Computed values

Task: estimate the MS-PBEl result for TiPdAl (P-62m).
Answer: V/N 15.7 Å3/atom

Task: estimate the GFN1-xTB (tight binding) result for Ga3P2As (P3m1).
Answer: V/N 23.0 Å3/atom